{"compound": "MgLiP", "space_group": "P-62m, #189", "system": "(10-10) surface, d_slab = 11.3 Å", "method": "HSE06@PBE", "electron affinity [eV]": 2.89}
{"compound": "beta-germanium nitride", "space_group": "P6_3/m, #176", "system": "(0001) surface, d_slab = 4.6 Å", "method": "PBE+D3", "electron affinity [eV]": 5.72}
{"compound": "HfSnS4", "space_group": "Imma", "system": "(110) surface, 7.7 Å film", "method": "GGA-PBEsol", "electron affinity [eV]": 5.28}
{"compound": "NaNCO", "space_group": "R3m, #160", "system": "(11-20) surface, d_slab = 3.5 Å", "method": "DFT-LDA", "electron affinity [eV]": 1.92}
{"compound": "Sn2S3Se", "space_group": "C2/m, #12", "system": "two-dimensional structure, 2-layer stack", "method": "DFT-LDA", "electron affinity [eV]": 5.51}
{"compound": "alpha-gallium oxide", "system": "(0001) surface, d_slab = 6.8 Å", "method": "PBE+D3(BJ)", "electron affinity [eV]": 4.21, "expt.": "Ga2O3 (C2/m): electron affinity 4 eV"}
{"compound": "SiSn", "space_group": "Pmma, #51", "system": "(100) surface, 16.6 Å film with H-terminated surfaces", "method": "HSE", "electron affinity [eV]": 3.56}
{"compound": "PbPTe3", "system": "Se substituting for P in a sheet, 1 in 6", "method": "r²SCAN", "electron affinity [eV]": 4.58}